| Crystal | Case | Theory | Remark | Total-energy difference E − E(polar) [meV per 4-atom cell] |
|---|---|---|---|---|
| single-layer SnSe with the SnS-type structure | at -1% biaxial strain, in a form with the polar displacement turned along the zigzag axis, on the polar form's lattice | r²SCAN+rVV10 | not checked against measurements | 54.08 |
| single-layer SnTe with the SnS-type structure | at +4% strain along the zigzag axis with the other axis held, in a form with the polar displacement turned along the zigzag axis, on the polar form's lattice | r²SCAN+rVV10 | not checked against measurements | -15.74 |
| single-layer GeSe with the SnS-type structure | at +4% biaxial strain, in a form with the polar displacement turned along the zigzag axis, on the polar form's lattice | DFT (PBEsol) | not checked against measurements | 50.99 |
| single-layer GeS with the SnS-type structure | in a form with no polar shift, on the polar form's lattice | DFT-LDA | not checked against measurements | 80.82 |
| SnS-type phase of monolayer SnS | at +1% biaxial strain, in a form with the cell's two metals shifted opposite ways, on the polar form's lattice | r2SCAN meta-GGA | not checked against measurements | 104.14 |